| Formula | Space group | Case | Method | Remark | Result |
|---|---|---|---|---|---|
| α-quartz silica | - | O monovacancy complexed with Zr at the Si position, charge-state-specific ground-state geometry | hybrid DFT (HSE06) | the supercell may bias an open shell's anisotropy; not checked against measurements | Fermi level above EV at which the stable charge state changes between 0 and -1, for a hydrostatic volume change of -1.5% 6.743 eV; Fermi level above EV at which the stable charge state changes between 0 and -1, for a hydrostatic volume change of +1.5% 6.731 eV; (0/-1) charge transition level above the VBM at -2% biaxial strain in the (001) plane 6.749 eV; (0/-1) charge transition level above the VBM at +2% biaxial strain in the (001) plane 6.675 eV; ε(0/-1) − E_VBM for the lowest-energy orientation under [100] uniaxial stress at -1% strain 6.755 eV; ε(0/-1) − E_VBM for the lowest-energy orientation under [100] uniaxial stress at +1% strain 6.729 eV |
| reaction 9 Cu(acac)2(g) + 22 Al(CH3)3(g) → Cu9Al4(s) + 18 Al(acac)(CH3)2(g) + 30 CH3(g) | - | acac: acetylacetonate | RPBE//rev-vdW-DF2 | this method missed its lab check, putting depositions too far uphill | electronic contribution to the reaction energy 5.67 eV; ΔG at 200 °C with each gas at 1 bar -5.56 eV; ΔG at 300 °C with each gas at 1 bar -7.47 eV; ΔG at 400 °C with each gas at 1 bar -9.37 eV |
| reaction NiCp(NO)(g) + 1/3 Si3H8(g) → NiSi(s) + 2/3 CpH(g) + 1/6 CH2CHCCH(g) + CO(g) + NH3(g) | - | - | ωB97M-V with measured sublimation enthalpies and rev-vdW-DF2's formation energy of the solid | this method missed its lab check | enthalpy change of the reaction at 298 K -4.41 eV |
| BAs (space group F-43m) doped with C to 2.3×10²¹ cm⁻³ (6.25% substitution of B) | - | neutral dopants in a periodic supercell, undoped r2SCAN lattice parameters, without SOC | TASK on r²SCAN geometries | not checked against measurements | free-electron density normalized to the dopant density (n/N_dop) 1 |
| HfSiO4 | I41/amd | F on O's site, net spin 0 μB at charge +1 and 1 μB at charge 0 | HISS | one charge is never the lowest (negative U); one vibration describes it poorly; such values missed their lab check | HR factor, q = +1, starting at the q = 0 geometry 55; energy of the effective phonon mode at charge +1, 1D configuration coordinate for the +1/0 transition 62 meV; HR factor, q = 0, starting at the q = +1 geometry 25; energy of the effective phonon mode at charge 0, 1D configuration coordinate for the +1/0 transition 43 meV; free-to-bound emission linewidth at 0 K (hole capture in charge state 0) 0.68 eV |
| antipolar orthorhombic (Pbca) Hf0.5Zr0.5O2 with Tb on 12.5% of the cation sites and compensating vacancies on 3.12% of the O sites | - | stress-free, one quasi-random Hf14Zr14Tb4O62 cell | r²SCAN+rVV10 | - | effective coordination number of oxygen 3.4; average bond distance of O to its bonded neighbors 2.146 angstrom |
| amorphous InGaZnO_x (In/Ga/Zn molar ratio 2/3/1) | - | O atom (bonded to 1 In and 2 Ga; to 2 In and 2 Ga without the defect; 2.77 Å from the defect) at interstitial H (charge -1; as a hydroxyl; nearest metals Ga at 2.3 Å, Ga at 2.3 Å, Ga at 2.7 Å, In at 2.8 Å and In at 2.9 Å) | HSE06 on r²SCAN geometries | such values missed their lab check; a learned potential made the glass; metals trap two of the electrons, and in HSE06 such forms are almost never as stable as charge +1 | oxygen-17 quadrupolar coupling C_Q 4.67 MHz |
| aluminum nitride | - | Zn at the Al position complexed with Zn at the Al position, charge -1, spin 1/2, about Cs symmetry, nucleus: N with 3 Al at 1.85 to 1.87 Å and 1 Zn at 2.04 Å, 3.12 Å from the atom with the most spin | r²SCAN on HSE06 geometries | in a test radical the isotropic part was over 25% off the all-electron value | ¹⁴N isotropic hyperfine coupling constant 11.3 MHz; ¹⁴N anisotropic hyperfine constant b (A∥ = a + 2b) 6.89 MHz |
| rhombohedral barium titanate | R3m | Pb at the Ti position | DD-RSH-CAM | spin-orbit coupling matters here, and is left out | ε(2-/0) − Ev 3.37 eV; Ec − ε(2-/0) 1.82 eV |
| V_As near the Al0.25Ga0.75As/GaAs(001) interface, with the Al0.25Ga0.75As pseudomorphic | - | 3.5 Å into the GaAs from interface 1, site bonded to 4 Ga | DFT (r2SCAN) | one site in one model; the same calculation in HSE06 missed its lab check | ε(+1/-1) − E_VBM, GaAs 0.45 eV |
| HfO2 (polar orthorhombic Pca2₁) doped with Gd on 6.25% of the cation sublattice and charge-balanced by vacancies on 1.56% of O sites | - | epitaxial constraint: polar phase (111), biaxial strain +3%, orientation of lowest energy for this phase, 1 SQS, Hf30Gd2O63 | r²SCAN+rVV10 | - | volume/cation 34.69 Å³; (σxx + σyy)/2 with z along the plane normal, tensile positive 8.4 GPa |
| an extra F atom in amorphous Ti35Al15N50 | - | in one cell, at the most stable site, with nearby atoms Al 1.77, Ti 2.05, Al 2.61 Å away, without zero-point energy | PBEsol on rescaled r²SCAN geometries | not checked against measurements; a most stable site has a host atom moved to another place, and a lower one may have been missed; a learned potential made the glass | absorption energy per atom at the most stable site relative to F2 gas -5.17 eV |
| cubic BAs | F-43m | Ba on B's site | hybrid DFT (HSE06) | not checked against measurements | highest thermodynamically stable charge state 1 e; minimum stable charge q_min -1 e |
| the reaction Si2Cl6* → SiCl2SiCl3* + Cl* on Si-terminated Mo3Si(110) precovered with 8.9 Si per nm² | - | 1.35 nm² cell | harmonic transition-state theory on rev-vdW-DF2 | this method missed its lab check on clean surfaces' barriers; the saddle is mainly another motion than the bond's breaking; may be too fast, as any rise to the separated fragments isn't counted | log10(kf/s⁻¹) at 200 °C 6.9; log10(kf/s⁻¹) at 300 °C 7.8; log10(kf/s⁻¹) at 400 °C 8.4; log₁₀ of the surface reaction probability per collision from the gas phase at 300 °C -4.4 |
| Si(111), with one H on each top Si atom | - | etch step (*Si)Si(OH)3 + H(g) → *Si• + SiH(OH)3(g) (H• breaking the last Si-Si back bond), 1.15 nm² cell | r²SCAN+rVV10 | a state is metallic, and so sensitive to the k-mesh; its k-points omit Γ, so the gap may be too wide | theoretical thin-slab bandgap (transition state, surface states included) 0.00 eV |
| short-circuited Pt(001)/BaTiO3(001)/Pt(001) capacitor with a tetragonal P4mm film | - | thickness 17 cation planes, BaO ends, fcc Pt electrodes strained to the ferroelectric, ideal sharp monodomain model, complete Pb replacement of the top interface's outermost cations | PBEsol with a finer k-mesh on r²SCAN+rVV10 geometries | not checked against measurements | energy asymmetry between the polar states, E(Pup) − E(P_down) 0.35 J m-2 |